tetragonal HfO₃Sr, Ce_Sr center; HSE06 (remark: further charges may be stable; The perfect crystal gains by a distortion that a defect or a carrier set off in another calculation, so it is probably unstable at 0 K, and these numbers are for the undistorted form); transition level above valence band (+2/+1): 1.70 eV; transition level below conduction band (+2/+1): 4.02 eV
Ba2B4Se13 (P21/c), I on Se's site, site 4e at 0.46 0.23 0.94; DD-RSH-CAM; transition level above valence band (+1/0): 1.10 eV; transition level below conduction band (+1/0): 1.61 eV; transition level above valence band (0/-1): 1.30 eV; transition level below conduction band (0/-1): 1.41 eV